DFT results

r²SCAN gives MoPd6In (space group P4/mmm) a nearest neighbours (Mo–Pd) of 2.73 Å, a nearest neighbours (Pd–Pd) of 2.73 Å and a nearest neighbours (Pd–In) of 2.79 Å.

r²SCAN predicts that Ca2Cu7Al12 (space group P-3) has a permittivity at 633 nm (ε1) of -8.6 and a permittivity at 633 nm (ε2) of 28.

r²SCAN+rVV10 predicts that C10H15Br2Cl3O (space group P2_1) has an energy above hull of 138 meV/atom, a cohesive energy of 4.15 eV/atom and a density of 1.94 g/cm³.

r²SCAN predicts that Sc4O4Se3 (space group Amm2) has an electron density of states mass of 1.2 m_e, an effective density of conduction states at 300 K of 3.4e+19 per cm³, a distance to the next conduction band of 0.84 eV, a hole mass of 0.46 m_e, a hole density of states mass of 0.69 m_e and an effective density of valence states at 300 K of 1.4e+19 per cm³.